Compound & Symmetry & Case & Theory & Remark & Result \\
\hline
thermal ALD of Al3Sc on Al/Sc-terminated Al3Sc(111) from ScCp3, then AlCl3, then H2 & - & doses: 10 Pa for 2 s then 100 Pa for 10 s then 100 Pa for 10 s, with 5 s purges & a mean-field microkinetic model on optB88-vdW//rev-vdW-DF2 (worse than guessing on published processes) & this model missed its lab check; the precursor already loosens a ligand as it lands; the model has no sink for the precursor's carbon, so any that stays limits growth; saturation is unsure, as dense layers rebuild the surface; no growth of Al3Sc, with solid ScCl3 favoured; that may be false, as this functional puts deposition too far uphill & net Al deposition per ALD cycle at 100 °C 0.00 atoms/nm²; net Sc deposition per ALD cycle at 100 °C 0.00 atoms/nm² \\
reduced-density amorphous InGaZnO4 (ρ = 4.75 g cm⁻³) & - & O atom (bonded to 2 In, 1 Ga and 1 Zn; 3.16 Å from the defect) at an O vacancy holding one H (charge -1; as H on metal; the missing O was bonded to 2 In and 1 Zn; nearest metals Zn at 1.8 Å, In at 2.3 Å, In at 2.3 Å, Ga at 3.2 Å and Ga at 3.7 Å) & r2SCAN & not checked against measurements; a learned potential made the glass; metals trap two of the electrons, and in HSE06 such forms are almost never as stable as charge +1; without the cell's charged background, about 0.2 eV higher per unit of positive charge; with the core hole its sign may differ & initial-state O 1s binding energy relative to the average for oxygen in the defect-free film 0.21 eV; initial-state O 1s core-level binding energy shift relative to the same atom in the defect-free structure -0.06 eV \\
oxygen-deficient antipolar Pbca ZrO2 with cation fractions of 12.5% Al and 6.25% Si compensated by vacancies at 3.12% of the oxygen positions & - & 0 GPa, Zr26Al4Si2O62 quasirandom supercell, single configuration & HSE06 on r²SCAN+rVV10 geometries & not checked against measurements & calculated E_gap (counting any defect levels) 4.99 eV \\
Al(CH3)F2 adsorbed on Al-terminated Al3Ti(110) & - & - & optB88-vdW//rev-vdW-DF2 & the same calculation in rev-vdW-DF2 missed its lab check on binding energies & harmonic free energy of adsorption at 10 Pa and 200 °C -0.56 eV; harmonic free energy of adsorption at 10 Pa and 300 °C -0.30 eV; harmonic free energy of adsorption at 10 Pa and 400 °C -0.04 eV \\
missing O atom with 2 H atoms added, near the boundary of amorphous Al2O3 on amorphous InGa3Zn2O8 & - & z = 1.1 Å into amorphous InGa3Zn2O8, with z = 0 at interface 1 & TASK & one site in one model; shallow levels aren't counted; the passivant doesn't stay bonded at the defect; includes a wider rearrangement of the stack & most stable defect charge state with the Fermi energy at the amorphous InGa3Zn2O8 valence-band edge 4 e; equilibrium charge state at E_F = E_C in a-InGa3Zn2O8 0.00 e \\
gas-phase dissociative ionization e⁻ + SnMe2F2 → SnMe2F⁺ + F + 2 e⁻ & - & - & ωB97M-V//ωB97X-D3(BJ) & not checked against measurements & thermochemical threshold E_th(0 K) 12.26 eV \\
Si0.5Ge0.5(100)-(2×1), with one F on each dimer atom & - & etch step F(g) → F (on its neighbour Si), with the surface's Si-Si parted (the first reaction of F• near the Ge-Si dimer bond of (*Ge)2(*SiF)GeF), 1.22 nm² cell & HSE06-D3(BJ)//r²SCAN+rVV10 & not checked against measurements; a structure isn't fully relaxed; its electronic state is in doubt; one random arrangement of the alloy & reaction energy from the separated reactants to the product -3.44 eV \\
hydroxylated monoclinic ZrO2(-111) with 4.5 bridging OH/nm² & - & reaction O-H* + O-Hf(NMe2)3* → (O)2Hf(NMe2)2* + HNMe2 (later ligand exchange; following O-H* + Hf(NMe2)4 → O-Hf(NMe2)3* + HNMe2; the grafted Hf is bonded to two O of the surface), lateral cell area of 1.33 nm² & RPBE//r²SCAN+rVV10 & not checked against measurements & reaction energy to separated products at the most favourable site found -0.29 eV \\
conversion of hexafluoroacetylacetonate and H2O to hexafluoroacetylacetone (enol) and OH on rhodium (111) (all species adsorbed) & - & Hhfac: hexafluoroacetylacetone (enol), hfac: hexafluoroacetylacetonate & rev-vdW-DF2 & this method missed its lab check; the saddle is mainly another motion than the bond's breaking & barrier height from the separately adsorbed reactants 0.17 eV \\
molybdenum mononitride & Pnma & Ru(i) migration, axes b < c < a & RPBE on r²SCAN geometries & not checked against measurements; the perfect host can distort, which makes this less sure & energy barrier for migration parallel to [010] 2.48 eV; in-plane migration barrier, (001) plane 2.62 eV; migration energy for three-dimensional diffusion 2.72 eV; dissolution energy of Ru at the rate-limiting saddle point (reference: bulk ruthenium) 9.11 eV \\
conversion of adsorbed Mo(acac)2 and adsorbed O to adsorbed Mo(CH3C(O)CC(CH3)O)(acac) and adsorbed OH on Mo(110) & - & acac: acetylacetonate & optB88-vdW//rev-vdW-DF2 & this method puts whole depositions too far uphill & ΔE of reaction with adsorbates at infinite separation 0.50 eV \\
pristine (010) facet of Pnma NiSi (smallest lattice constant b) & - & surface Ni atom (bonded to 5 Si, and to Si of the adsorbate; level with the adsorbate-free surface's top heavy atom) beside reacted Si2H6 (split into H4Si2 (on Ni) and 2 × H (on Si)), at a coverage of 0.89/nm² & r²SCAN+rVV10 & the thin slab distorts; the surface is metastable, as it has a lower form; other products may be lower & Ni-Si bond length (min) 2.31 angstrom; maximum bond distance r_max(Ni–Si) 2.56 angstrom; r(Ni_surf–Si_ads) 2.34 angstrom \\